crystal & symmetry & theory & result \\
\hline
YPdAl$_{4}$Ge$_{2}$ & R$\bar{3}$m & DFT-r2SCAN & imaginary part of the dielectric constant due to interband transitions at 3 eV 16; imaginary part of the dielectric constant due to interband transitions at 5 eV 9.2 \\
BaAu$_{5}$Sn$_{2}$ & Immm & DFT-r2SCAN & imaginary part of the dielectric constant due to interband transitions at 0.5 eV 73; imaginary part of the dielectric constant due to interband transitions at 0.75 eV 47; imaginary part of the dielectric constant due to interband transitions at 1 eV 22; imaginary part of the dielectric constant due to interband transitions at 1.25 eV 17; imaginary part of the dielectric constant due to interband transitions at 1.5 eV 19; imaginary part of the dielectric constant due to interband transitions at 2 eV 21 \\
Sc$_{4}$Ni$_{2}$InGe$_{4}$ & C2/m & DFT-r2SCAN & imaginary part of the dielectric constant due to interband transitions at 3 eV 16; imaginary part of the dielectric constant due to interband transitions at 5 eV 9.3 \\
Ag$_{5}$BiSe$_{5}$ & C2/m & DFT-r2SCAN & imaginary part of the dielectric constant due to interband transitions at 0.5 eV 33; imaginary part of the dielectric constant due to interband transitions at 0.75 eV 16; imaginary part of the dielectric constant due to interband transitions at 1 eV 9.7; imaginary part of the dielectric constant due to interband transitions at 1.25 eV 9.3; imaginary part of the dielectric constant due to interband transitions at 1.5 eV 7.4; imaginary part of the dielectric constant due to interband transitions at 2 eV 10 \\
MgPd$_{5}$Se & P4/mmm & DFT-r2SCAN & imaginary part of the dielectric constant due to interband transitions at 0.5 eV 25; imaginary part of the dielectric constant due to interband transitions at 0.75 eV 33; imaginary part of the dielectric constant due to interband transitions at 1 eV 47; imaginary part of the dielectric constant due to interband transitions at 1.25 eV 61; imaginary part of the dielectric constant due to interband transitions at 1.5 eV 46; imaginary part of the dielectric constant due to interband transitions at 2 eV 18 \\
Ag$_{4}$Au$_{4}$Ga & I4/mmm & DFT-r2SCAN & imaginary part of the dielectric constant due to interband transitions at 3 eV 5.8; imaginary part of the dielectric constant due to interband transitions at 5 eV 4.2 \\
TiNiRhSn & I$\bar{4}$m2 & DFT-r2SCAN & imaginary part of the dielectric constant due to interband transitions at 3 eV 22; imaginary part of the dielectric constant due to interband transitions at 5 eV 8.5 \\
Y2NiCu & Amm2 & DFT-r2SCAN & imaginary part of the dielectric constant due to interband transitions at 3 eV 9.4; imaginary part of the dielectric constant due to interband transitions at 5 eV 4.9 \\
Y$_{4}$CAsS$_{2}$ & I4/mmm & DFT-r2SCAN & imaginary part of the dielectric constant due to interband transitions at 3 eV 6.0; imaginary part of the dielectric constant due to interband transitions at 5 eV 7.0 \\
ScCoGa$_{4}$ & Cmcm & DFT-r2SCAN & imaginary part of the dielectric constant due to interband transitions at 0.5 eV 55; imaginary part of the dielectric constant due to interband transitions at 0.75 eV 48; imaginary part of the dielectric constant due to interband transitions at 1 eV 38; imaginary part of the dielectric constant due to interband transitions at 1.25 eV 35; imaginary part of the dielectric constant due to interband transitions at 1.5 eV 28; imaginary part of the dielectric constant due to interband transitions at 2 eV 27 \\
CaAg$_{8}$Bi$_{3}$ & P3m1 & DFT-r2SCAN & imaginary part of the dielectric constant due to interband transitions at 0.5 eV 86; imaginary part of the dielectric constant due to interband transitions at 0.75 eV 51; imaginary part of the dielectric constant due to interband transitions at 1 eV 45; imaginary part of the dielectric constant due to interband transitions at 1.25 eV 33; imaginary part of the dielectric constant due to interband transitions at 1.5 eV 32; imaginary part of the dielectric constant due to interband transitions at 2 eV 26 \\
SrPtAl & Pnma & DFT-r2SCAN & imaginary part of the dielectric constant due to interband transitions at 3 eV 8.0; imaginary part of the dielectric constant due to interband transitions at 5 eV 4.5 \\
CaRu$_{2}$Ga$_{2}$C & P4/mmm & DFT-r2SCAN & imaginary part of the dielectric constant due to interband transitions at 3 eV 11; imaginary part of the dielectric constant due to interband transitions at 5 eV 8.0 \\
Ta2RuSi2 & P4/mbm & DFT-r2SCAN & imaginary part of the dielectric constant due to interband transitions at 0.5 eV 13; imaginary part of the dielectric constant due to interband transitions at 0.75 eV 32; imaginary part of the dielectric constant due to interband transitions at 1 eV 32; imaginary part of the dielectric constant due to interband transitions at 1.25 eV 21; imaginary part of the dielectric constant due to interband transitions at 1.5 eV 21; imaginary part of the dielectric constant due to interband transitions at 2 eV 24 \\
ordered Sr$_{0.25}$Ca$_{0.75}$Ag & P4/mmm & DFT-r2SCAN & imaginary part of the dielectric constant due to interband transitions at 3 eV 4.5; imaginary part of the dielectric constant due to interband transitions at 5 eV 2.8 \\
YPdPt4 & P-6m2 & DFT-r2SCAN & imaginary part of the dielectric constant due to interband transitions at 0.5 eV 81; imaginary part of the dielectric constant due to interband transitions at 0.75 eV 43; imaginary part of the dielectric constant due to interband transitions at 1 eV 48; imaginary part of the dielectric constant due to interband transitions at 1.25 eV 39; imaginary part of the dielectric constant due to interband transitions at 1.5 eV 31; imaginary part of the dielectric constant due to interband transitions at 2 eV 21 \\
La3Pd5Ge & Imma & DFT-r2SCAN & imaginary part of the dielectric constant due to interband transitions at 3 eV 12; imaginary part of the dielectric constant due to interband transitions at 5 eV 8.4 \\
ZrNb$_{2}$Ir & F$\bar{4}$3m & DFT-r2SCAN & imaginary part of the dielectric constant due to interband transitions at 3 eV 19; imaginary part of the dielectric constant due to interband transitions at 5 eV 13 \\
Ta$_{3}$InB$_{2}$ & P6$_{3}$/mmc & DFT-r2SCAN & imaginary part of the dielectric constant due to interband transitions at 3 eV 17; imaginary part of the dielectric constant due to interband transitions at 5 eV 12 \\
Sr$_{2}$Al$_{2}$Br & R$\bar{3}$m & r2SCAN+rVV10 & imaginary part of the dielectric constant due to interband transitions at 0.5 eV 4.7; imaginary part of the dielectric constant due to interband transitions at 0.75 eV 3.5; imaginary part of the dielectric constant due to interband transitions at 1 eV 3.0; imaginary part of the dielectric constant due to interband transitions at 1.25 eV 9.7; imaginary part of the dielectric constant due to interband transitions at 1.5 eV 12; imaginary part of the dielectric constant due to interband transitions at 2 eV 13 \\
CaMgPdAg & F$\bar{4}$3m & DFT-r2SCAN & imaginary part of the dielectric constant due to interband transitions at 0.5 eV 109; imaginary part of the dielectric constant due to interband transitions at 0.75 eV 65; imaginary part of the dielectric constant due to interband transitions at 1 eV 21; imaginary part of the dielectric constant due to interband transitions at 1.25 eV 9.3; imaginary part of the dielectric constant due to interband transitions at 1.5 eV 5.1; imaginary part of the dielectric constant due to interband transitions at 2 eV 1.9 \\
Cr$_{5}$Al & Cmmm & DFT-r2SCAN & imaginary part of the dielectric constant due to interband transitions at 0.5 eV 7.5; imaginary part of the dielectric constant due to interband transitions at 0.75 eV 16; imaginary part of the dielectric constant due to interband transitions at 1 eV 25; imaginary part of the dielectric constant due to interband transitions at 1.25 eV 27; imaginary part of the dielectric constant due to interband transitions at 1.5 eV 33; imaginary part of the dielectric constant due to interband transitions at 2 eV 24 \\
Sc$_{2}$MgRh$_{4}$Al & P4/mmm & DFT-r2SCAN & imaginary part of the dielectric constant due to interband transitions at 3 eV 9.8; imaginary part of the dielectric constant due to interband transitions at 5 eV 12 \\
La$_{2}$NiRhBi$_{4}$ & P$\bar{4}$m2 & r2SCAN+rVV10 & imaginary part of the dielectric constant due to interband transitions at 0.5 eV 118; imaginary part of the dielectric constant due to interband transitions at 0.75 eV 52; imaginary part of the dielectric constant due to interband transitions at 1 eV 22; imaginary part of the dielectric constant due to interband transitions at 1.25 eV 14; imaginary part of the dielectric constant due to interband transitions at 1.5 eV 12; imaginary part of the dielectric constant due to interband transitions at 2 eV 11 \\
LaAu$_{9}$In$_{2}$ & R$\bar{3}$m & DFT-r2SCAN & imaginary part of the dielectric constant due to interband transitions at 3 eV 9.5; imaginary part of the dielectric constant due to interband transitions at 5 eV 5.9 \\
Y$_{3}$AuIn$_{2}$ & P4/mmm & DFT-r2SCAN & imaginary part of the dielectric constant due to interband transitions at 3 eV 11; imaginary part of the dielectric constant due to interband transitions at 5 eV 6.7 \\
MnFe$_{4}$Al$_{3}$ & P4/mmm & DFT-r2SCAN & imaginary part of the dielectric constant due to interband transitions at 3 eV 16; imaginary part of the dielectric constant due to interband transitions at 5 eV 12 \\
RbNi4As3 & P4/mmm & DFT-r2SCAN & imaginary part of the dielectric constant due to interband transitions at 0.5 eV 17; imaginary part of the dielectric constant due to interband transitions at 0.75 eV 11; imaginary part of the dielectric constant due to interband transitions at 1 eV 14; imaginary part of the dielectric constant due to interband transitions at 1.25 eV 22; imaginary part of the dielectric constant due to interband transitions at 1.5 eV 23; imaginary part of the dielectric constant due to interband transitions at 2 eV 14 \\
Mg$_{8}$Sn$_{2}$Bi & C2/m & DFT-r2SCAN & imaginary part of the dielectric constant due to interband transitions at 3 eV 13; imaginary part of the dielectric constant due to interband transitions at 5 eV 2.4 \\
Sr$_{2}$PdAu$_{3}$Sn$_{4}$ & P$\bar{4}$m2 & DFT-r2SCAN & imaginary part of the dielectric constant due to interband transitions at 0.5 eV 56; imaginary part of the dielectric constant due to interband transitions at 0.75 eV 35; imaginary part of the dielectric constant due to interband transitions at 1 eV 25; imaginary part of the dielectric constant due to interband transitions at 1.25 eV 25; imaginary part of the dielectric constant due to interband transitions at 1.5 eV 15; imaginary part of the dielectric constant due to interband transitions at 2 eV 9.7 \\
VNiZn & I4mm & DFT-r2SCAN & imaginary part of the dielectric constant due to interband transitions at 3 eV 18; imaginary part of the dielectric constant due to interband transitions at 5 eV 7.1 \\
Mg$_{5}$ZrZn$_{6}$ & Cmmm & DFT-r2SCAN & imaginary part of the dielectric constant due to interband transitions at 0.5 eV 115; imaginary part of the dielectric constant due to interband transitions at 0.75 eV 74; imaginary part of the dielectric constant due to interband transitions at 1 eV 48; imaginary part of the dielectric constant due to interband transitions at 1.25 eV 36; imaginary part of the dielectric constant due to interband transitions at 1.5 eV 37; imaginary part of the dielectric constant due to interband transitions at 2 eV 24 \\